Calculations on intermetallic Y$_{4}$Pt$_{4}$Ga (space group C2/m) with r²SCAN yield an average DOS within approximately ±0.2 eV of the Fermi level of 0.567 states/eV per atom, a Hill-averaged shear modulus G$_{H}$ of 28.74 GPa, a VRH-averaged elastic modulus E of 79.34 GPa, a ν$_{VRH}$ of 0.381, a polycrystalline longitudinal elastic wave velocity v$_{l}$ of 3.806 km s⁻¹ and a transverse acoustic velocity v$_{T}$ in polycrystalline form of 1.671 km s⁻¹.